Simulation summary

DFT (r2SCAN) run on an O vacancy near the interface of SiO2 on Si3N4, 0.4 Å into the amorphous SiO2 from interface 1, at a site bonded to 2 Si (remark: one site in one model; one charge is only metastable; not converged with the cell's size; the same calculation in HSE06 missed its lab check) finished: +2/+1 CTL referenced to the VBM of amorphous Si3N4 = -0.47 eV, +2/0 CTL referenced to the VBM of amorphous Si3N4 = -0.72 eV
hybrid DFT (HSE06) run on •N≡Ga3 center near the Si3N4 interface with polar GaN surfaces, 1.0 Å inside GaN from interface 2, Si3N4/GaN on the (000-1) N face (remark: one site in one model; a metastable level; the defect moves or rebonds away from this site; a nearby site is lower; a lower state of another sort isn't counted; this method failed its lab check on Si and SiC) finished: 0/-1 CTL referenced to the VBM of amorphous Si3N4 = 0.56 eV, trap level (0/-1) below E_C of a-Si3N4 = 3.89 eV